DFT results

Formula	Space group	System	Functional	Result
Ba2ZnO3	C2/c	B substituting for Zn, 1 in 4	r2SCAN	substitution energy 0.0 eV
Li2MnF5	P-1, #2	chlorine replacing fluorine (Cl_F) (next to 2 Li and 2 Mn), 1-in-20 replacement	PBEsol	net spin moment of the cell 0.000 μB; largest spin moment on one atom 3.282 μB
ZrPd2O6	P-31m, #162	-	SevenNet-l3i5 (machine-learned potential)	elastic constant C44 97.22 GPa; Poisson's ratio (Hill average) 0.324; longitudinal speed of sound in a polycrystal 6.796 km/s; transverse speed of sound in a polycrystal 3.466 km/s; elastic Debye temperature 507.0 K
Ge8S3Se3Te2	Cm, #8	gallium replacing germanium (Ga_Ge) (site 2 of 6), 1-in-16 replacement	LDA	computed widest gap near the Fermi level 0.679 eV; computed gap between filled and empty levels 0.000 eV